formula & symmetry & case & method & remark & result \\
\hline
amorphous InGaZnO4 (cooled at 270 K/ps) & - & O atom (bonded to 1 In, 1 Ga and 2 Zn; 3.64 Å from the defect) at an O vacancy holding two H (charge +2; as one H on metal and a hydroxyl; the missing O was bonded to 1 In, 1 Ga and 2 Zn; nearest metals Ga at 1.8 Å, Zn at 2.1 Å, In at 2.3 Å, Zn at 2.5 Å and Zn at 3.3 Å) & DFT (r2SCAN) & such values missed their lab check; a learned potential made the glass & quadrupole coupling C_Q of ¹⁷O 3.90 MHz; field-gradient asymmetry η 0.49 \\
sinoite (disilicon dinitride oxide) & - & Al-for-Si substitution neighboring a missing N atom, charge -1, spin 1/2, about C1 symmetry, nucleus: O with 2 Si at 1.62 to 1.65 Å, 3.69 Å from the atom with the most spin & PBEsol on HSE06 geometries & - & isotropic ¹⁷O hyperfine coupling a -36.3 MHz; axial ¹⁷O hyperfine coupling b (A∥ = a + 2b) -2.79 MHz; quadrupole coupling eQVzz/h of ¹⁷O -5.20 MHz; net spin on the atom (in its Voronoi cell) 0.022 electrons \\
W cluster with 4 atoms on Ta(110) & - & lowest-energy 3D or upright configuration & r²SCAN+rVV10 & - & shortest W-W distance within the cluster 2.36 Å; shortest distance to a surface Ta atom 2.52 Å; net Bader charge on the cluster -1.06 e; net Hirshfeld spin moment on the cluster 0.0 μB; adhesion energy against the free cluster frozen in this shape (positive if bound) 15.12 eV \\
surface decomposition of SiHI$_{3}$* to SiI$_{3}$* + H* on the Si termination of tetragonal-phase WSi$_{2}$(112) & - & - & RPBE//rev-vdW-DF2 & further bonds break past the saddle & energy of the transition state relative to the gas-phase reactant 0.57 eV \\
orthorhombic Lu$_{3}$Ni$_{2}$Ge$_{3}$ & No. 63 & r2SCAN-relaxed structure, a < b < c & LAK + Boltzmann transport with a constant relaxation time & the same calculation in r2SCAN missed its lab check on Hall coefficients for a constant mean free path; so anisotropic that a polycrystal's value can lie far from the mean & ordinary weak-field Hall coefficient at 295 K (negative if electron-like) (field along a) -5.72 ×10⁻¹⁰ m³/C; ordinary weak-field Hall coefficient at 295 K (negative if electron-like) (field along b) 5.62 ×10⁻¹⁰ m³/C; ordinary weak-field Hall coefficient at 295 K (negative if electron-like) (field along c) 11.9 ×10⁻¹⁰ m³/C; ordinary weak-field Hall coefficient at 295 K (negative if electron-like) (averaged over directions) 3.94 ×10⁻¹⁰ m³/C \\
low quartz (silicon dioxide) & - & oxygen divacancy, charge -1, spin 1/2, about C2 symmetry, nucleus: Si with 3 O at 1.66 to 1.68 Å and 1 Si at 2.53 Å, 2.53 Å from the atom with the most spin, mean of 2 alike & DD-PBE0 on HSE06 geometries & - & net spin on the atom (in its Voronoi cell) 0.207 electrons \\
O vacancy with added H near the interface of La-doped HfO2/SiO2 on Si(001) & - & 0.2 Å into the amorphous HfO2 from interface 2, the first interface of SiO2 with HfO2 & HISS & one site in one model; includes a wider rearrangement of the stack; a lower structure may be missing; not checked against measurements & binding energy (positive if bound) relative to a free H atom (Fermi level at the CBM of Si) 2.27 eV \\
W(110) clean surface & - & reaction Cl* + H* → HCl (ligand's removal by adsorbed hydrogen; following HCl → Cl* + H*), slab model with a 1.13 nm² lateral cell & rev-vdW-DF2//r²SCAN+rVV10 & not checked against measurements & reaction energy (to the separated products) 2.69 eV; reaction energy (to the adsorbed products, before desorption) 2.35 eV; desorption energy of the gaseous product 0.34 eV \\
gas-phase reaction [V(NH2)4]2 → 2 V(NH2)4 & - & - & a collision-limit estimate on PBE0-D3(BJ) & not checked against measurements; a ground state's spin is unsure & log10 of an upper bound on the high-pressure rate constant in s⁻¹ (200 °C) 12.0 \\
product-side complex in the gas-phase protolytic ligand exchange MoF$_{5}$ + HCl → MoClF$_{4}$ + HF & - & doublet state & ωB97X-D3(BJ) & - & entropy at 298 K and 1 bar relative to the separated reactants -132.8 J/(mol K); total Hirshfeld charge on the first reactant's atoms 0.00 e; net spin population on the first reactant's atoms 0.93 \\
pristine Ir(111) & - & S atom (bonded to 3 Ir of the surface) of reacted H2S (split into S (on Ir) and 2 × H (on Ir)), adsorbed at an areal density of 0.98/nm² & PBEsol ΔSCF on r²SCAN+rVV10 geometries & other products may be lower & core-level S 2p3/2 binding energy (from the Fermi level, calibrated to one measured line) 162.26 eV \\
gas-phase dissociative ionization e⁻ + Ir(allyl)(CO)2 → Ir(CO)2⁺ + allyl + 2 e⁻ & - & - & r²SCAN-D4//ωB97X-D3(BJ) & not checked against measurements; a ground state's spin is unsure & thermochemical threshold energy at 0 K 11.92 eV \\
gas-phase dissociative ionization e⁻ + GaCl2(NEtMe) → GaCl2⁺ + NEtMe + 2 e⁻ & - & - & ωB97M-V//ωB97X-D3(BJ) & not checked against measurements & thermochemical threshold energy at 0 K 11.23 eV \\
glassy Al$_{2}$O$_{3}$ & - & one Ar atom, one cell's bottleneck, 6 Al/6 O ring, center 0.88 Å from nearest undisplaced glass atom, min. contact Ar–Al 2.22 Å & r²SCAN+rVV10 & a learned potential made the glass; bonds of the glass change; a lower path may be missing & length of the hop over the barrier 5.5 Å; largest net move of an atom of the glass in the hop over the barrier 0.3 Å; barrier of that single hop from its shallower side (at coarser settings) 3.58 eV; barrier of that single hop from its deeper side (at coarser settings) 4.74 eV \\
polar orthorhombic (Pca21) ZrO$_{2}$ with Gd on 6.25% of the cation sites and F on 3.12% of the anion sites & - & zero stress, single Zr$_{30}$Gd$_{2}$O$_{62}$F$_{2}$ SQS, homogeneous polarization switching via the tetragonal phase & HSE06 on r²SCAN+rVV10 geometries & 4f levels left out & calculated band gap (at the transition state) 5.78 eV \\
a rearranged form of amorphous Ta2O5 with OH, after adsorbing 4.7 HF per nm² & - & 1.27 nm² cell & rev-vdW-DF2//r²SCAN+rVV10 & a rebuilt layer, which a real surface needn't reach; one patch of a glass that a learned potential made & shift of the vacuum level from the unmodified surface (against the potential deep in the slab) 0.88 eV \\